First-principles data

At the r2SCAN+rVV10 level, a single copper adatom on copper (111) with a quarter-monolayer iodine coverage (remark: this method missed its lab check on metal adatoms; the added element's arrangement is assumed) shows an adsorption energy from the free atom (negative if bound) of -3.570 eV.